DFT results

ordered Cs$_{0.5}$Rb$_{0.5}$BiO$_2$ (space group C2, #5)
functional: r2SCAN + spin-orbit coupling
r2SCAN E$_g$ w/ SOC: 2.52 eV

Ti$_2$MoGa (space group P4/mmm, #123)
functional: r²SCAN
average Bader charge of Ti: 1.13 e
average Bader charge of Mo: -1.16 e
average Bader charge of Ga: -1.09 e

V$_2$Mo$_2$Al (space group C2/m, #12)
functional: r²SCAN
volume: 14.5 A^3/atom

NbFeIrZn (space group F$\bar{4}$3m, #216)
functional: r²SCAN
magnetization M: 0.00 Bohr magnetons per atom